Computed values

With LDA, we obtain for a bilayer of PtSSe (Se-Pt-S from the bottom) on GaS midway between AbbA BaC and AbbA CbA stacking (stacking sequence read from the bottom up, capital letters denote anions, lattice-matched by strain) (remark: not checked against measurements) a total energy relative to the AbbA BaC-stacked bilayer of 16.06 meV per unit cell, an interlayer spacing d (between the facing atomic planes) of 3.149 angstrom and a ΔV (top vacuum − bottom vacuum) of -786.1 mV.